* Sc₈Mo (I4/mmm): r2SCAN Sc 3d projected DOS at the Fermi level (states/eV per Sc atom) 0.89, Mo 4d projected DOS at the Fermi level (states/eV per Mo atom) 0.60
* hexagonal close-packed Pb: r2SCAN Pb 6s projected DOS at the Fermi level (states/eV per Pb atom) 0.057, Pb 6p projected DOS at the Fermi level (states/eV per Pb atom) 0.45
* La₈RuAg₂ (C2/m): r2SCAN La 5d projected DOS at the Fermi level (states/eV per La atom) 1.08, La 4f projected DOS at the Fermi level (states/eV per La atom) 0.11, Ru 4d projected DOS at the Fermi level (states/eV per Ru atom) 0.38, Ag 4d projected DOS at the Fermi level (states/eV per Ag atom) 0.060
* B1 ZrN: r2SCAN Zr 4d projected DOS at the Fermi level (states/eV per Zr atom) 0.51, N 2p projected DOS at the Fermi level (states/eV per N atom) 0.11
* Ca₂Rh₂In (Immm): r2SCAN Ca 3d projected DOS at the Fermi level (states/eV per Ca atom) 0.16, Rh 4d projected DOS at the Fermi level (states/eV per Rh atom) 0.33, In 5s projected DOS at the Fermi level (states/eV per In atom) 0.051, In 5p projected DOS at the Fermi level (states/eV per In atom) 0.29
* BaIn₄ (C2/m): r2SCAN Ba 5d projected DOS at the Fermi level (states/eV per Ba atom) 0.24, In 5s projected DOS at the Fermi level (states/eV per In atom) 0.048, In 5p projected DOS at the Fermi level (states/eV per In atom) 0.24
* CaCu₄In (F4̄3m): r2SCAN Ca 3d projected DOS at the Fermi level (states/eV per Ca atom) 0.33, Cu 3d projected DOS at the Fermi level (states/eV per Cu atom) 0.12, In 5s projected DOS at the Fermi level (states/eV per In atom) 0.037, In 5p projected DOS at the Fermi level (states/eV per In atom) 1.02
* La3Pt3Ge (C2/m): r2SCAN La 5d projected DOS at the Fermi level (states/eV per La atom) 0.83, La 4f projected DOS at the Fermi level (states/eV per La atom) 0.10, Pt 5d projected DOS at the Fermi level (states/eV per Pt atom) 0.21, Ge 4s projected DOS at the Fermi level (states/eV per Ge atom) 0.057, Ge 4p projected DOS at the Fermi level (states/eV per Ge atom) 0.77
* Sr2TiPd4Sb3 (P-4m2): r2SCAN Sr 4d projected DOS at the Fermi level (states/eV per Sr atom) 0.41, Ti 3d projected DOS at the Fermi level (states/eV per Ti atom) 1.08, Pd 4d projected DOS at the Fermi level (states/eV per Pd atom) 0.28, Sb 5s projected DOS at the Fermi level (states/eV per Sb atom) 0.027, Sb 5p projected DOS at the Fermi level (states/eV per Sb atom) 0.46
* MgNi8 (I4/mmm): r2SCAN Ni 3d projected DOS at the Fermi level (states/eV per Ni atom) 1.04
* Ca2Rh2In3 (C2/m): r2SCAN Ca 3d projected DOS at the Fermi level (states/eV per Ca atom) 0.23, Rh 4d projected DOS at the Fermi level (states/eV per Rh atom) 0.37, In 5s projected DOS at the Fermi level (states/eV per In atom) 0.057, In 5p projected DOS at the Fermi level (states/eV per In atom) 0.39
* BaRhInGe (P4/nmm): r2SCAN Ba 5d projected DOS at the Fermi level (states/eV per Ba atom) 0.29, Rh 4d projected DOS at the Fermi level (states/eV per Rh atom) 0.12, In 5s projected DOS at the Fermi level (states/eV per In atom) 0.050, In 5p projected DOS at the Fermi level (states/eV per In atom) 0.42, Ge 4s projected DOS at the Fermi level (states/eV per Ge atom) 0.005, Ge 4p projected DOS at the Fermi level (states/eV per Ge atom) 0.10